DFT results

When the splitting of the Ge–H bond in GeH(GeH3)F–H (a cluster mimicking Ge) by molecular water under aqueous conditions (3 further explicit waters, in pure water, an alternative to the lowest path found, direct path with no adduct) is calculated with r²SCAN-D4/SMD//B3LYP-D4 (remark: this method missed its lab check; ωB97M-V's barriers for Ge and SiGe are far above those from measured etch rates), the activation free energy at 25 °C (largest rise from the reactants or any earlier minimum) is 121.0 kJ mol⁻¹.
We ran PBE0-D3(BJ)/SMD//B3LYP-D4 on the aqueous cleavage of the Sn-O bond of Sn(CH3)(OH)2-OSn(OH)2CH3 (a cluster model of a tin-oxo resist) by HF with H3O⁺ (3 further explicit waters, etchant at 1 mol/L, its parts already together, a path on which the metal first binds the new group) (remark: this method missed its lab check; the metal has fewer neighbors than in many solids, so may react far more easily than its film; the metal may hold too few waters; ωB97M-V's barriers on metals are below measured ones; forms with a further bridge, which can be much lower, were left out) and found that its activation free energy at 25 °C (largest rise from the reactants or any earlier minimum) is 39.0 kJ mol⁻¹ and its per-bond log10 TST rate (rate in s⁻¹) for 1 M preassociated etchant at T = 25 °C is 6.0.
When the aqueous In(OH)2(H2O)-OIn(OH)2(H2O) + H2PO4⁻ reaction (In–O cleavage, In2O3 cluster model) (3 further explicit waters, etchant at 1 mol/L, a path on which the metal first binds the new group) is calculated with ωB97M-V/C-PCM//B3LYP-D4 (remark: this method missed its lab check; the metal has fewer neighbors than in many solids, so may react far more easily than its film; the metal may hold too few waters; ωB97M-V's barriers on metals are below measured ones; forms with a further bridge, which can be much lower, were left out), the activation free energy at 25 °C (largest rise from the reactants or any earlier minimum) is 61.9 kJ mol⁻¹ and the lg(k/s⁻¹) per bond from Eyring theory at 25 °C and c(etchant) = 1 mol/L is 2.0.
When the wet-etch step in which aqueous OH⁻ breaks the Ge-O bond of the SiGe oxide model Ge(OH)2F-OSiH3 (3 further explicit waters, etchant at 1 mol/L, associative path) is calculated with r²SCAN-D4/SMD//B3LYP-D4 (remark: this method missed its lab check), the activation free energy at 25 °C (largest rise from the reactants or any earlier minimum) is 45.2 kJ mol⁻¹ and the lg(k/s⁻¹) per bond from Eyring theory at 25 °C and c(etchant) = 1 mol/L is 4.9.
When Ge–Si bond oxidation by H2O2 in aqueous solution for the Ge(OSiH3)2(SiH3)-SiH3 cluster model of SiGe beneath its native oxide (3 further explicit waters, etchant at 1 mol/L, multistep oxidation) is calculated with ωB97M-V/SMD//B3LYP-D4 (remark: this method missed its lab check; ωB97M-V's barriers for Ge and SiGe are far above those from measured etch rates), the activation free energy at 25 °C (largest rise from the reactants or any earlier minimum) is 95.4 kJ mol⁻¹, the lg(k/s⁻¹) per bond from Eyring theory at 25 °C and c(etchant) = 1 mol/L is -3.9 and the log_10 of the per-bond second-order Eyring rate constant (M⁻¹ s⁻¹) at 25 °C in the dilute limit is -3.9.
We ran ωB97M-V/C-PCM//B3LYP-D4 on the aqueous oxidation of the Si-As bond of SiH2(OH)-AsH2 (a cluster model of arsenic-doped silicon) by H2O2 (3 further explicit waters, etchant at 1 mol/L, an alternative to the lowest path found, multistep oxidation) (remark: this method missed its lab check; probably too high, as this functional overestimates saddles with a long O-O bond) and found that its activation free energy at 25 °C (largest rise from the reactants or any earlier minimum) is 123.9 kJ mol⁻¹.
When the aqueous-phase reaction of HF, aided by H3O⁺, with the silicon nitride model compound Si(NH2)(OH)2-NH2 to break the Si–N bond (3 further explicit waters, etchant at 1 mol/L, its parts already together, an alternative to the lowest path found, associative path) is calculated with LC-ωPBE-D3(BJ)/SMD//B3LYP-D4 (remark: this method missed its lab check; ωB97M-V's Si-N barriers are far below those from measured etch rates), the activation free energy at 25 °C (largest rise from the reactants or any earlier minimum) is 53.2 kJ mol⁻¹.
We ran ωB97M-V/C-PCM//B3LYP-D4 on the aqueous oxidation of the Ge-Ge bond of Ge(GeH3)(SiH3)(OH)-GeH3 (a cluster model of SiGe) by H2O2 (3 further explicit waters, etchant at 1 mol/L, multistep oxidation) (remark: this method missed its lab check; ωB97M-V's barriers for Ge and SiGe are far above those from measured etch rates) and found that its activation free energy at 25 °C (largest rise from the reactants or any earlier minimum) is 155.3 kJ mol⁻¹ and its lg(k/s⁻¹) per bond from Eyring theory at 25 °C and c(etchant) = 1 mol/L is -14.4.
When Si-Ge bond oxidation by H2O2 + H3O⁺ (aqueous, SiH2(GeH3)-GeH3 cluster as a model for SiGe) (3 further explicit waters, etchant at 1 mol/L, its parts already together, one-step oxidation) is calculated with ωB97M-V/C-PCM//B3LYP-D4 (remark: this method missed its lab check; ωB97M-V's barriers for Ge and SiGe are far above those from measured etch rates), the activation free energy at 25 °C (largest rise from the reactants or any earlier minimum) is 137.3 kJ mol⁻¹ and the per-bond log10 TST rate (rate in s⁻¹) for 1 M preassociated etchant at T = 25 °C is -11.3.
When the aqueous cleavage of the Ga-O bond of Ga(OH)2(H2O)-OIn(OH)2(H2O) (a cluster model of an oxide of In, Ga, Zn or Sn, such as IGZO or ITO) by F⁻ (3 further explicit waters, etchant at 1 mol/L, a path on which the metal first binds the new group) is calculated with ωB97M-V/C-PCM//B3LYP-D4 (remark: this method missed its lab check; the metal has fewer neighbors than in many solids, so may react far more easily than its film; the metal may hold too few waters; ωB97M-V's barriers on metals are below measured ones; forms with a further bridge, which can be much lower, were left out), the activation free energy at 25 °C (largest rise from the reactants or any earlier minimum) is 26.8 kJ mol⁻¹ and the lg(k/s⁻¹) per bond from Eyring theory at 25 °C and c(etchant) = 1 mol/L is 8.1.
When the aqueous cleavage of the Ge-Si bond of GeH3-SiH3 (a cluster model of SiGe) by HF (3 further explicit waters, etchant at 1 mol/L, direct path with no adduct) is calculated with r²SCAN-D4/SMD//B3LYP-D4 (remark: this method missed its lab check; ωB97M-V's barriers for Ge and SiGe are far above those from measured etch rates), the activation free energy at 25 °C (largest rise from the reactants or any earlier minimum) is 166.6 kJ mol⁻¹ and the lg(k/s⁻¹) per bond from Eyring theory at 25 °C and c(etchant) = 1 mol/L is -16.4.
We ran PBE0-D3(BJ)/SMD//B3LYP-D4 on the aqueous cleavage of the Si-Si bond of SiH2(OH)-SiH2BH3⁻ (a cluster model of boron-doped silicon) by OH⁻ (3 further explicit waters, etchant at 1 mol/L, an alternative to the lowest path found, associative path) (remark: this method missed its lab check; continuum solvation is poor at so high a charge) and found that its activation free energy at 25 °C (largest rise from the reactants or any earlier minimum) is 95.1 kJ mol⁻¹.